crystal, space group, case, theory, remark, magnetic moment [μ_B/atom], measured
gamma-HFeO2, Cmcm, P = 2.5 GPa, r2SCAN, not the ground state, 1.25, -
CoAlCu2, P4mm, on the lattice of CoNiCu2, RPBE, -, 0.15, -
RbZnFeF6, Imma, -, PBE+U, -, 0.00, -
VPt2Se4Te2, P-3m1, "biaxial ε∥ = +2%, (0001) plane", PBE+D3(BJ), -, 0.17, -
CeCu2Ge2, I4/mmm, "+2.25% biaxial strain in the (001) plane, other dimensions held", PBE, -, 0.13, -
VZr7N8, P-3m1, with the lattice vectors of VMo7N8, PBEsol, -, 0.05, -
Ge2VSbS5, P3m1, -, HSEsol, -, 0.22, -
Cs6Mn2O7, P2_1/c, -, PBE+U, -, 0.00, -
Ni, -, -, AM05, -, 0.62, "saturation moment per atom 0.604 μB (fcc, 0 K)"
TiVO3, R3c, "biaxial ε∥ = -1.6%, (11-20) plane", PBE, -, 0.32, -
FeTe, P63/mmc, -, PBEsol, -, 1.11, -
OsNi2Si, Fm-3m, on the lattice of MnNi2Si, PBEsol, -, 0.00, -
SmNiFeGa2, I-4m2, -, PBEsol, not the ground state, 1.43, -
MnCl2, C2/m, -3% biaxial strain in the (001) plane, HSE06, -, 0.00, -
rock-salt MnTe, Fm-3m, -, HSEsol, not the ground state, 2.50, -
Mo3MnN4, P2/m, -, PBE, -, 0.16, -